oxygen vacancy (V_O) close to the interface between amorphous La2O3 and amorphous SiO2, within a-La2O3, 3.1 Å beyond interface 1, first shell of 4 La by HISS (remark: one site in one model; a lower structure may be missing; the same calculation in HSE06 missed its lab check) => transition level above valence band of amorphous La2O3 (+2/+1) 4.29 eV